crystal, space group, functional, result
MgAu2P2S6, C2/m, r2SCANh, atomic volume 23.8 Å³ per atom
Mn4Fe3Ga2, P-1, r²SCAN, magnetic moment 0.00 μB per atom
VFeRuAl (110) surface, P4/nmm, r²SCAN, E_vac − EF 4.73 eV
TaMnSb, F-43m, r²SCAN, highest magnetic moment on any atom 1.77 Bohr magnetons; saturation magnetization 0.21 T; magnitude of the spin polarisation of the Fermi-level density of states 100 %; E(lowest non-FM order) − E(FM) 125 meV per magnetic atom